Computed values

## aqueous-phase [Ce(HO₂)₂(OH)(H₂O)₄], roughly square antiprismatic, doublet, ligand bound by 2 O and 1 OH, protonated at O and coordinated O; ligand, in any protonation state: peroxide
B3LYP-D4/C-PCM with no outer waters results
shortest Ce–O_lig distance: 2.357 Å
longest bond length from Ce to the ligand's O: 2.440 Å
bond length from Ce to the ligand's OH: 2.644 Å
bond distance between cerium and the hydroxyl oxygen: 2.293 Å
length of the shortest Ce–OH₂ bond: 2.646 Å
longest Ce–water bond distance: 2.717 Å